We ran r²SCAN on the LaFe2Si (11-20) surface in R-3m (t_film = 6.1 Å) and found that its mean nearest-neighbour distance is 2.500 Å, its film thickness t from the outermost nuclear positions is 4.255 Å and its minimum nearest-neighbour distance is 2.356 Å. We ran HSE06 on the (110) surface of beta-Co2As2O7 in C2/m (5.0 Å film) and found that its mean nearest-neighbour distance is 1.742 Å, its film thickness t from the outermost nuclear positions is 4.208 Å and its minimum nearest-neighbour distance is 1.664 Å. We ran PBEsol on the (010) surface of Ti2HgBr4 in C2/m (5.2 Å film) and found that its mean nearest-neighbour distance is 2.708 Å, its film thickness t from the outermost nuclear positions is 6.028 Å and its minimum nearest-neighbour distance is 2.463 Å. We ran PBEsol on a (110) film of CoV (approximately 10 Å thick, with Fe on the outermost Co sites) (remark: doubtful) and found that its mean nearest-neighbour distance is 2.397 Å, its out-of-plane distance between the outermost atoms is 8.182 Å and its substituent–host nearest-neighbor distance in the film is 2.274 Å. When the ZrTi2Ni9 (0001) surface in R-3m (t_film = 18.7 Å) is calculated with r²SCAN, the mean nearest-neighbour distance is 2.496 Å, the film thickness t from the outermost nuclear positions is 16.69 Å and the minimum nearest-neighbour distance is 2.435 Å. When the (110) surface of MgZn2O3 in C2221 (12.9 Å film) is calculated with HSE06, the mean nearest-neighbour distance is 1.938 Å, the film thickness t from the outermost nuclear positions is 12.18 Å and the minimum nearest-neighbour distance is 1.876 Å. We ran r²SCAN on the FeAl3 (001) surface in P4_2/mnm (t_film = 6.3 Å) and found that its mean nearest-neighbour distance is 2.316 Å, its film thickness t from the outermost nuclear positions is 5.675 Å and its minimum nearest-neighbour distance is 2.297 Å. When the ZrAuZn2 (110) surface in F-43m (t_film = 4.5 Å) is calculated with r²SCAN, the mean nearest-neighbour distance is 2.768 Å, the film thickness t from the outermost nuclear positions is 3.115 Å and the minimum nearest-neighbour distance is 2.738 Å. When the delta-Cr (001) surface (t_film = 8.4 Å) is calculated with r²SCAN, the mean nearest-neighbour distance is 2.306 Å, the film thickness t from the outermost nuclear positions is 6.648 Å and the minimum nearest-neighbour distance is 2.194 Å. When the Nb3VN4 (11-20) surface in P3m1 (t_film = 4.7 Å) is calculated with r²SCAN, the mean nearest-neighbour distance is 1.947 Å, the film thickness t from the outermost nuclear positions is 3.372 Å and the minimum nearest-neighbour distance is 1.845 Å. When the (010) surface of CuGe2P3 in Imm2 (11.3 Å film) is calculated with r²SCAN, the mean nearest-neighbour distance is 2.303 Å, the film thickness t from the outermost nuclear positions is 10.03 Å and the minimum nearest-neighbour distance is 2.295 Å. We ran PBEsol on the MoNi8 (100) surface in I4/mmm (t_film = 7.4 Å) and found that its mean nearest-neighbour distance is 2.411 Å, its film thickness t from the outermost nuclear positions is 6.093 Å and its minimum nearest-neighbour distance is 2.373 Å.